Computed values

We ran RPBE on D019 Al3Y (space group P6_3/mmc, hexagonal) (remark: not checked against measurements) and found that its ballistic-limit conductance per cross-sectional area, current crossing the (0001) plane is 0.557 ×10¹⁵ S/m², its ballistic-limit conductance per cross-sectional area, current crossing the (10-10) plane is 0.312 ×10¹⁵ S/m², its ballistic-limit conductance per cross-sectional area, current crossing the (11-20) plane is 0.320 ×10¹⁵ S/m², its ballistic-limit conductance per cross-sectional area, current crossing the (10-11) plane is 0.480 ×10¹⁵ S/m² and its orientation-averaged ballistic conductance per unit area is 0.415 ×10¹⁵ S/m².

We ran r2SCAN + spin-orbit coupling on Mg2Au (space group Pnma, orthorhombic) (r2SCAN-optimized geometry with lattice parameters b < a < c) and found that its ballistic-limit conductance per cross-sectional area, current crossing the (001) plane is 0.660 ×10¹⁵ S/m², its ballistic-limit conductance per cross-sectional area, current crossing the (100) plane is 0.615 ×10¹⁵ S/m², its ballistic-limit conductance per cross-sectional area, current crossing the (010) plane is 0.651 ×10¹⁵ S/m², its ballistic-limit conductance per cross-sectional area, current crossing the (110) plane is 0.673 ×10¹⁵ S/m², its ballistic-limit conductance per cross-sectional area, current crossing the (101) plane is 0.608 ×10¹⁵ S/m² and its ballistic-limit conductance per cross-sectional area, current crossing the (011) plane is 0.674 ×10¹⁵ S/m².

When CoSn-type RhPb (DFT-r2SCAN optimised crystal structure) is calculated with PBEsol, the ballistic-limit conductance per cross-sectional area, current crossing the (0001) plane is 0.845 ×10¹⁵ S/m², the ballistic-limit conductance per cross-sectional area, current crossing the (10-10) plane is 0.243 ×10¹⁵ S/m², the ballistic-limit conductance per cross-sectional area, current crossing the (11-20) plane is 0.248 ×10¹⁵ S/m² and the ballistic-limit conductance per cross-sectional area, current crossing the (10-11) plane is 0.643 ×10¹⁵ S/m².

We ran PBEsol on YPdTl (space group P-62m, hexagonal) (DFT-r2SCAN optimised crystal structure) and found that its ballistic-limit conductance per cross-sectional area, current crossing the (0001) plane is 0.596 ×10¹⁵ S/m², its ballistic-limit conductance per cross-sectional area, current crossing the (10-10) plane is 0.291 ×10¹⁵ S/m², its ballistic-limit conductance per cross-sectional area, current crossing the (11-20) plane is 0.290 ×10¹⁵ S/m² and its ballistic-limit conductance per cross-sectional area, current crossing the (10-11) plane is 0.570 ×10¹⁵ S/m².

When SrNi12B6 (space group R-3m) (r2SCAN structure) is calculated with LAK, the ballistic-limit conductance per cross-sectional area, current crossing the (0001) plane is 0.532 ×10¹⁵ S/m², the ballistic-limit conductance per cross-sectional area, current crossing the (10-10) plane is 0.531 ×10¹⁵ S/m², the ballistic-limit conductance per cross-sectional area, current crossing the (11-20) plane is 0.520 ×10¹⁵ S/m² and the ballistic-limit conductance per cross-sectional area, current crossing the (10-11) plane is 0.524 ×10¹⁵ S/m².

We ran HSE06 on LiHg3 (space group P6_3/mmc, hexagonal) (DFT-r2SCAN optimised crystal structure) and found that its ballistic-limit conductance per cross-sectional area, current crossing the (0001) plane is 0.658 ×10¹⁵ S/m², its ballistic-limit conductance per cross-sectional area, current crossing the (10-10) plane is 0.542 ×10¹⁵ S/m², its ballistic-limit conductance per cross-sectional area, current crossing the (11-20) plane is 0.557 ×10¹⁵ S/m² and its ballistic-limit conductance per cross-sectional area, current crossing the (10-11) plane is 0.635 ×10¹⁵ S/m².

We ran LAK on Li4Sr3Sb4 (space group Immm) (r2SCAN structure, axes a < b < c) (remark: without dispersion, so weakly bound layers or chains may lie too far apart; its Fermi surface is small, so slight doping could change this greatly) and found that its ballistic-limit conductance per cross-sectional area, current crossing the (001) plane is 0.0101 ×10¹⁵ S/m², its ballistic-limit conductance per cross-sectional area, current crossing the (100) plane is 0.0267 ×10¹⁵ S/m², its ballistic-limit conductance per cross-sectional area, current crossing the (010) plane is 0.0478 ×10¹⁵ S/m², its ballistic-limit conductance per cross-sectional area, current crossing the (110) plane is 0.0350 ×10¹⁵ S/m², its ballistic-limit conductance per cross-sectional area, current crossing the (101) plane is 0.0257 ×10¹⁵ S/m² and its ballistic-limit conductance per cross-sectional area, current crossing the (011) plane is 0.0434 ×10¹⁵ S/m².

When rutile-type IrO2 (DFT-r2SCAN optimised crystal structure) is calculated with HSE06, the ballistic-limit conductance per cross-sectional area, current crossing the (001) plane is 0.484 ×10¹⁵ S/m², the ballistic-limit conductance per cross-sectional area, current crossing the (100) plane is 0.687 ×10¹⁵ S/m², the ballistic-limit conductance per cross-sectional area, current crossing the (110) plane is 0.653 ×10¹⁵ S/m², the ballistic-limit conductance per cross-sectional area, current crossing the (101) plane is 0.555 ×10¹⁵ S/m² and the ballistic-limit conductance per cross-sectional area, current crossing the (111) plane is 0.594 ×10¹⁵ S/m².

We ran LAK on PtHg2 (space group P4/mmm) (r2SCAN structure) (remark: the lattice has imaginary phonons at 295 K in one or more functionals) and found that its ballistic-limit conductance per cross-sectional area, current crossing the (001) plane is 0.578 ×10¹⁵ S/m², its ballistic-limit conductance per cross-sectional area, current crossing the (100) plane is 0.533 ×10¹⁵ S/m², its ballistic-limit conductance per cross-sectional area, current crossing the (110) plane is 0.651 ×10¹⁵ S/m², its ballistic-limit conductance per cross-sectional area, current crossing the (101) plane is 0.523 ×10¹⁵ S/m² and its ballistic-limit conductance per cross-sectional area, current crossing the (111) plane is 0.497 ×10¹⁵ S/m².

We ran RPBE on SrAg2Ge2 (space group I4/mmm, tetragonal) (remark: not checked against measurements) and found that its ballistic-limit conductance per cross-sectional area, current crossing the (001) plane is 0.588 ×10¹⁵ S/m², its ballistic-limit conductance per cross-sectional area, current crossing the (100) plane is 0.409 ×10¹⁵ S/m², its ballistic-limit conductance per cross-sectional area, current crossing the (110) plane is 0.411 ×10¹⁵ S/m², its ballistic-limit conductance per cross-sectional area, current crossing the (101) plane is 0.441 ×10¹⁵ S/m², its ballistic-limit conductance per cross-sectional area, current crossing the (111) plane is 0.425 ×10¹⁵ S/m² and its orientation-averaged ballistic conductance per unit area is 0.474 ×10¹⁵ S/m².

We ran r2SCAN + spin-orbit coupling on YAl2Si2 (space group P-3m1, trigonal) (DFT-r2SCAN optimised crystal structure) and found that its ballistic-limit conductance per cross-sectional area, current crossing the (0001) plane is 0.146 ×10¹⁵ S/m², its ballistic-limit conductance per cross-sectional area, current crossing the (10-10) plane is 0.522 ×10¹⁵ S/m², its ballistic-limit conductance per cross-sectional area, current crossing the (11-20) plane is 0.528 ×10¹⁵ S/m² and its ballistic-limit conductance per cross-sectional area, current crossing the (10-11) plane is 0.464 ×10¹⁵ S/m².

When La2Rh3Si5 (space group Ibam, orthorhombic) (r2SCAN-relaxed structure, c < a < b) is calculated with r2SCAN + spin-orbit coupling, the ballistic-limit conductance per cross-sectional area, current crossing the (111) plane is 0.310 ×10¹⁵ S/m².

When LaAg2 (space group Imma, orthorhombic) (r2SCAN-optimized geometry with lattice parameters a < b < c) is calculated with r²SCAN, the ballistic-limit conductance per cross-sectional area, current crossing the (111) plane is 0.520 ×10¹⁵ S/m².

When NbS (space group P-6m2, hexagonal) (DFT-r2SCAN optimised crystal structure) is calculated with r²SCAN, the ballistic-limit conductance per cross-sectional area, current crossing the (0001) plane is 1.07 ×10¹⁵ S/m², the ballistic-limit conductance per cross-sectional area, current crossing the (10-10) plane is 0.813 ×10¹⁵ S/m², the ballistic-limit conductance per cross-sectional area, current crossing the (11-20) plane is 0.817 ×10¹⁵ S/m² and the ballistic-limit conductance per cross-sectional area, current crossing the (10-11) plane is 0.941 ×10¹⁵ S/m².

When Ta2CrB2 (space group P4/mbm) (r2SCAN structure) is calculated with PBEsol, the ballistic-limit conductance per cross-sectional area, current crossing the (001) plane is 0.341 ×10¹⁵ S/m², the ballistic-limit conductance per cross-sectional area, current crossing the (100) plane is 0.227 ×10¹⁵ S/m², the ballistic-limit conductance per cross-sectional area, current crossing the (110) plane is 0.240 ×10¹⁵ S/m², the ballistic-limit conductance per cross-sectional area, current crossing the (101) plane is 0.328 ×10¹⁵ S/m² and the ballistic-limit conductance per cross-sectional area, current crossing the (111) plane is 0.319 ×10¹⁵ S/m².

When HfOs (space group Pm-3m, cubic) (DFT-r2SCAN optimised crystal structure) is calculated with r²SCAN, the ballistic-limit conductance per cross-sectional area, current crossing the (001) plane is 0.264 ×10¹⁵ S/m², the ballistic-limit conductance per cross-sectional area, current crossing the (110) plane is 0.271 ×10¹⁵ S/m² and the ballistic-limit conductance per cross-sectional area, current crossing the (111) plane is 0.274 ×10¹⁵ S/m².